Calculated properties

HSE06 hybrid DFT predicts that SrPdAs (#187) (keeping the BaPdAs lattice) has a density of states N(E) averaged over approximately EF ± 0.2 eV of 0.371 states/eV per atom and an average Fermi velocity of 7.580 10⁵ m/s.